DFT results

Formula & Space group & System & Functional & Remark & Result \\
\hline
CsMnFeF6 & Imma & - & PBE+U & - & ΔE$_{f}$ -2.92 eV atom⁻¹ \\
Co1 Ge1 Ni1 Si1 & Pmm2 & - & PBE & - & near-Fermi-level density of states (DOS, window half-width ≈ 0.4 eV) 0.432 states/eV per atom; spin polarisation near the Fermi level -29.29 %; highest spin moment of any atom 0.514 μ_B \\
Be3 S2 Se2 Zn1 & P3m1 & - & PBEsol & - & average electron effective mass 0.49 m0 \\
Al1 Ga1 P2 Pt10 & Pmmm & +3% [100] uniaxial strain, lateral dimensions fixed & PBEsol & - & near-Fermi-level density of states (DOS, window half-width ≈ 0.4 eV) 0.218 states/eV per atom; E(ε) − E(0) 12.70 meV atom⁻¹; uniaxial stress (tension positive) 8.834 GPa \\
Hf1 S1 Te1 & - & free-standing 2D crystal, strained +2.25% along both in-plane axes & PBEsol & doubtful & conduction band minimum below the vacuum level 5.35 eV \\
rock-salt InSe & - & - & r2SCAN+D3(BJ)-ATM+SOC & - & mean atomic volume 24.8 A^3/atom \\
O1 Se2 Y2 & Pnma & - & MACE-MPA-0+D3(BJ) (machine-learned potential) & - & Hill-averaged shear modulus G$_{H}$ 30.43 GPa; Young's modulus (Voigt–Reuss–Hill average) 79.32 GPa; isotropic Poisson ratio (VRH) 0.303; speed of sound (longitudinal, polycrystalline) 4.449 km/s; aggregate shear-wave velocity V$_{S}$ 2.363 km/s; Debye temperature Θ$_{D}$ from the average sound velocity 283.0 K \\
Ni3Zn3Ge2 & Pmm2 & - & r2SCAN & - & mean atomic volume 12.7 A^3/atom \\
Li2 Nb1 S6 Ta1 & R3 & (0001) biaxial strain, ε = +1% & PBE & - & length of lattice vector a 6.382 angstrom; cell length c 16.81 angstrom; mass density 4.033 g/cm³; mean distance to the closest neighbouring atom 2.379 angstrom; distance from niobium to the closest atom in its first coordination shell 2.332 angstrom; maximum distance from Nb to its first-shell neighbors 2.635 angstrom \\
V1 W1 Zr1 & Imma & (001) biaxial strain, ε = -0.5% & PBEsol & - & near-Fermi-level density of states (DOS, window half-width ≈ 0.2 eV) 1.105 states/eV per atom; E(ε) − E(0) 0.581 meV atom⁻¹; average in-plane normal stress (+ tensile, − compressive) -1.097 GPa \\
C1 Ge2 Pb1 Zr2 & I$\bar{4}$m2 & - & PBEsol & - & calculated E$_{g}$ 0.00 eV \\
Pb2SnHfO6 & P4mm & - & SevenNet-l3i5 (machine-learned potential) & - & energy difference ΔE with respect to the P4/mmm phase -13.00 meV atom⁻¹ \\